Computed values

Task: estimate the HSE06 on r2SCAN geometries result for an O atom (bonded to 2 In, 1 Ga and 1 Zn at 1.86 to 2.39 Å) in amorphous In-Ga-Zn-O (In:Ga:Zn = 2:3:1) (no defects, quench #4) (remark: such values missed their lab check; a learned potential made the glass).
Answer: nuclear quadrupole coupling constant C_Q of ¹⁷O 3.68 MHz

Task: estimate the HSE06 ΔSCF on r2SCAN+rVV10 geometries result for a Si atom (in C3H9Si; bonded to 3 C, and to O of the surface) of reacted SiMe3Cl (split into C3H9Si (on O) and Cl (on Zr)) on clean m-ZrO$_{2}$(001) (adsorbed at an areal density of 0.93/nm²) (remark: not checked against measurements; the surface is metastable, as it has a lower form; other products may be lower).
Answer: Si 2p3/2 CLS (ref.: Si bonded to 3 C and 1 Cl in gas-phase TMSCl) -0.89 eV

Q: What does RPBE give for an O vacancy in the near-interface region of SiO$_{2}$ on polar-face 4H-SiC (5.6 Å into the amorphous SiO2 from interface 2, the C face, (000-1), of 4H-SiC against SiO2, total charge 0, reaction: Si-Si + H2 → Si-H + H-Si) (remark: one path at one site in one model; not checked against measurements)?
A: The forward reaction barrier is 2.64 eV, the reverse reaction barrier is 2.65 eV and the reaction energy, ΔE is -0.01 eV.

Q: What does RPBE give for phosphorus diffusion along the (11-21)[1-100] symmetric tilt grain boundary in hexagonal close-packed ruthenium (remark: the same calculation in r2SCAN missed its lab check)?
A: The energy of P in the substitutional position above its ground-state configuration there is 0.00 eV, the relative energy of the substitutional P–vacancy pair on Ru sites, referenced to the most stable P state there is 1.40 eV and the ΔE$_{int}$ for P (interstitial or interstitialcy, relative to the most stable P state there) is 2.44 eV.

Task: estimate the rev-vdW-DF2 result for SiH4 adsorbed on Si-terminated IrSi(011) (axes b < a < c) precovered with 4.4 PF3 per nm² (in-plane cell area 1.57 nm²) (remark: this method missed its lab check on clean surfaces; an adsorbed state may be short-lived).
Answer: adsorption energy difference from the bare surface (positive if weaker) -0.01 eV

Task: estimate the DD-PBE0 on HSE06 geometries result for a pair made of antisite Ga on the As sublattice and a S-for-As substitution in zincblende AsGa (charge +1, spin 1, about Cs symmetry, nucleus: As with 4 Ga at 2.45 to 2.47 Å, 4.02 Å from the atom with the most spin, mean of 2 alike) (remark: the ground state is unsure; the isotropic part lacks core polarization).
Answer: isotropic part of the ⁷⁵As hyperfine interaction 15.3 MHz and ⁷⁵As dipolar hyperfine coupling A$_{dip}$ (A∥ = A$_{iso}$ + 2A_dip) 11.5 MHz

Q: What does r2SCAN+rVV10//rev-vdW-DF2 give for MoOCl$_{4}$(ads) → MoCl$_{4}$(ads) + O(ads) on Si-terminated tetragonal MoSi$_{2}$(112), CH$_{3}$-precovered at 6.5 nm⁻² (in-plane cell area 1.24 nm²) (remark: the same calculation in rev-vdW-DF2 missed its lab check on clean surfaces' barriers; the surface itself rearranges; the layer rearranges into a higher form than its reference, and a lower one may exist; an adsorbed state may be short-lived; the layer has a lower arrangement that the search missed; the saddle has no imaginary mode on a rigid slab; may include a further rebuilding of the surface)?
A: The reaction barrier measured from the adsorbed reactant is 1.51 eV.

Task: estimate the TASK result for a regular Si–Si bond with a single additional F atom, near the SiO$_{2}$/Si-strained Si$_{0.75}$Ge$_{0.25}$(001) interface (at a depth of 1.6 Å in the Si$_{0.75}$Ge$_{0.25}$ from interface 1) (remark: one site in one model; its depth differs with its charge; the same calculation in HSE06 missed its lab check).
Answer: trap energy E$_{T}$ − E$_{V}$ for the +1/-1 transition, with respect to the Si$_{0.75}$Ge$_{0.25}$ valence band 0.27 eV

Task: estimate the r2SCAN with half a core hole result for an O atom (neighbours Zn at 1.94 Å (which has 4 O), Zn at 2.05 Å (4 O), In at 2.07 Å (5 O), Zn at 2.13 Å (4 O); 1.94 Å from the defect) at an O vacancy (charge +2; the missing O was bonded to 1 In, 1 Ga and 1 Zn; nearest metals Zn at 1.9 Å, In at 2.2 Å, Zn at 2.5 Å, Ga at 3.1 Å and Zn at 3.4 Å) in melt-quenched amorphous InGaZnO$_{4}$ (quench rate 270 K/ps) (remark: such values missed their lab check; a learned potential made the glass; includes a lasting rearrangement of the glass).
Answer: O K-edge absorption onset shift relative to the same atom without the defect 0.48 eV and defect-induced shift of the same atom's O K-edge absorption centroid 0.67 eV

Task: estimate the PBE0-D3(BJ)/SMD//B3LYP-D4 result for the aqueous cleavage of the Si-H bond of SiH2(OH)-H by HF (3 further explicit waters, etchant at 1 mol/L, associative path) (remark: this method missed its lab check).
Answer: free energy of activation ΔG$_{act}$ (25 °C, max. rise from reactants or any prior minimum) 56.4 kJ/mol and common logarithm of the transition-state theory (TST) rate per bond per second in 1 molar etchant at 25 °C 2.9

Q: What does r2SCAN+rVV10//rev-vdW-DF2 give for the surface step AlH(N(CH$_{3}$)$_{2}$)* → H* + Al(N(CH$_{3}$)$_{2}$)* on Al-terminated NiAl (100) (remark: the same calculation in rev-vdW-DF2 missed its lab check)?
A: The reaction barrier measured from the adsorbed reactant is 0.42 eV.

Q: What does r2SCAN give for Zr at the Σ13 (431)[-111] STGB in bcc Mo (solute swapped for a Mo atom 1.7 Å from the plane of the boundary, one per 1.01 nm² of boundary area) (remark: this method missed its lab check)?
A: The solute segregation energy, referenced to a substitutional site in bulk Mo (negative values favour segregation) is -0.05 eV.